[BLYP+U] potassium antimony hexafluoride (#148) (remark: doubtful): hole mass (harmonic mean over directions) = 4.653 m_e